Calculated properties

Cs2ZnSiS4 (Imm2) by r²SCAN+rVV10 => volume 29 Å³ per atom
(AsBr2Cl2)(BrCl2) (P21212) by r²SCAN+D4 => volume 34 Å³ per atom